DFT results

We ran PBE+D3(BJ) on PdAs2 (I4/mmm) (+2.4% biaxial strain in the (001) plane, other dimensions held) and found that its lowest q = 0 optical phonon frequency ν<sub>opt</sub> (minus sign if imaginary) is 19.91 1/cm.
We ran MACE-MPA-0 (machine-learned potential) on As1 Ga1 In1 Sb1 (Pmm2) and found that its lowest q = 0 optical phonon frequency ν<sub>opt</sub> (minus sign if imaginary) is 54.96 1/cm.
We ran PW91 on a sheet of AlCl3 (+3% biaxial strain in its plane) and found that its lowest q = 0 optical phonon frequency ν<sub>opt</sub> (minus sign if imaginary) is 98.33 1/cm.
When Ag1 Cs2 F6 Ga1 (Fm-3m) is calculated with PBEsol, the lowest q = 0 optical phonon frequency ν<sub>opt</sub> (minus sign if imaginary) is 73.11 1/cm.
When Li7 O6 Ti1 (R3) is calculated with SevenNet-0 (machine-learned potential), the lowest q = 0 optical phonon frequency ν<sub>opt</sub> (minus sign if imaginary) is 125.9 1/cm.
When vacancy-ordered double perovskite cesium hexaiodostannate(IV) is calculated with r2SCAN+SOC, the lowest q = 0 optical phonon frequency ν<sub>opt</sub> (minus sign if imaginary) is 12.09 1/cm.
When Ni1 Sn2 Zn1 (P-3m1) (at 2.5 GPa) is calculated with PET-OMat-S (machine-learned potential), the lowest q = 0 optical phonon frequency ν<sub>opt</sub> (minus sign if imaginary) is 107.7 1/cm.
When ScInAlN3 (P3m1) is calculated with MACE-MPA-0 (machine-learned potential), the lowest q = 0 optical phonon frequency ν<sub>opt</sub> (minus sign if imaginary) is 120.3 1/cm.
When HfSi5Ge6 (C2) is calculated with PBEsol, the lowest q = 0 optical phonon frequency ν<sub>opt</sub> (minus sign if imaginary) is 46.48 1/cm.
We ran PBE on Al1 Ga1 Sb2 (Pmc2<sub>1</sub>) (+5.4% shear strain between [100] and [010]) and found that its lowest q = 0 optical phonon frequency ν<sub>opt</sub> (minus sign if imaginary) is 39.99 1/cm.
When Al4PAs2Sb (Pmm2) is calculated with PET-MAD-S 1.6 (machine-learned potential), the lowest q = 0 optical phonon frequency ν<sub>opt</sub> (minus sign if imaginary) is 72.47 1/cm.
When Al1 Sb1 Se2 Te1 (R3m) is calculated with SevenNet-l3i5+D3(BJ) (machine-learned potential), the lowest q = 0 optical phonon frequency ν<sub>opt</sub> (minus sign if imaginary) is 50.71 1/cm.
We ran PET-OMAD-S (machine-learned potential) on Al1 C2 Nb4 Ru1 (P-3m1) and found that its lowest q = 0 optical phonon frequency ν<sub>opt</sub> (minus sign if imaginary) is 33.28 1/cm.
We ran PBE on Al1 Ga2 N3 (P3m1) and found that its lowest q = 0 optical phonon frequency ν<sub>opt</sub> (minus sign if imaginary) is 121.5 1/cm.
When rhombohedral germanium(II) selenide is calculated with optB88-vdW, the lowest q = 0 optical phonon frequency ν<sub>opt</sub> (minus sign if imaginary) is 103.2 1/cm.
When GaAlNP (P3m1) is calculated with MACE-MPA-0+D3(BJ) (machine-learned potential), the lowest q = 0 optical phonon frequency ν<sub>opt</sub> (minus sign if imaginary) is 114.3 1/cm.
We ran PBE on dhcp aluminium (+3% biaxial strain in the (0001) plane, other dimensions held) and found that its lowest q = 0 optical phonon frequency ν<sub>opt</sub> (minus sign if imaginary) is 73.90 1/cm.
We ran SevenNet-l3i5 (machine-learned potential) on Sr3HfTi2O9 (P4/mmm) and found that its lowest q = 0 optical phonon frequency ν<sub>opt</sub> (minus sign if imaginary) is -196.7 1/cm.
We ran PBEsol on HfTiB4 (P6/mmm) and found that its lowest q = 0 optical phonon frequency ν<sub>opt</sub> (minus sign if imaginary) is 228.8 1/cm.
When Ta1 Ti1 W2 (F-43m) is calculated with PBEsol, the lowest q = 0 optical phonon frequency ν<sub>opt</sub> (minus sign if imaginary) is 146.7 1/cm.
We ran LDA on Br2 Cl2 Cu1 Sc1 (Cm) and found that its lowest q = 0 optical phonon frequency ν<sub>opt</sub> (minus sign if imaginary) is 48.81 1/cm.
We ran PBEsol on indium mononitride (InN) (+1.5% uniaxial strain along [1-100]) and found that its lowest q = 0 optical phonon frequency ν<sub>opt</sub> (minus sign if imaginary) is 83.80 1/cm.
We ran PET-MAD-S 1.6 (machine-learned potential) on Al2 Cu1 Ir1 (P4/mmm) and found that its lowest q = 0 optical phonon frequency ν<sub>opt</sub> (minus sign if imaginary) is 118.2 1/cm.
When Al2 Ir1 Rh1 (P4/mmm) (+2% biaxial strain in the (001) plane, other dimensions held) is calculated with LDA, the lowest q = 0 optical phonon frequency ν<sub>opt</sub> (minus sign if imaginary) is 115.5 1/cm.
When c-boron monophosphide (+0.75% biaxial strain in the (001) plane) is calculated with GFN1-xTB (tight binding), the lowest q = 0 optical phonon frequency ν<sub>opt</sub> (minus sign if imaginary) is 773.9 1/cm.
We ran PET-OMat-S (machine-learned potential) on NiRu (P4/mmm) (on the lattice of NiFe) and found that its lowest q = 0 optical phonon frequency ν<sub>opt</sub> (minus sign if imaginary) is 224.6 1/cm.
When As1 Ga5 P4 (I-4m2) is calculated with PBE, the lowest q = 0 optical phonon frequency ν<sub>opt</sub> (minus sign if imaginary) is 68.37 1/cm.
When Ga1 In3 P4 (Cmmm) is calculated with PBEsol, the lowest q = 0 optical phonon frequency ν<sub>opt</sub> (minus sign if imaginary) is 47.43 1/cm.
When Fe2 Pd3 Pt3 (P4mm) is calculated with SevenNet-l3i5 (machine-learned potential), the lowest q = 0 optical phonon frequency ν<sub>opt</sub> (minus sign if imaginary) is 66.34 1/cm.
We ran PET-OMAD-S (machine-learned potential) on In1 N2 Sc1 (C2/m) and found that its lowest q = 0 optical phonon frequency ν<sub>opt</sub> (minus sign if imaginary) is 115.8 1/cm.
We ran PBEsol on tungstic oxide (WO<sub>3</sub>) (Pm-3m) (-2% uniaxial strain along [001]) and found that its lowest q = 0 optical phonon frequency ν<sub>opt</sub> (minus sign if imaginary) is -288.9 1/cm.
We ran PET-OMat-S+D3(BJ) (machine-learned potential) on B1 yttrium(III) nitride (-0.8% uniaxial strain along [110]) and found that its lowest q = 0 optical phonon frequency ν<sub>opt</sub> (minus sign if imaginary) is 176.8 1/cm.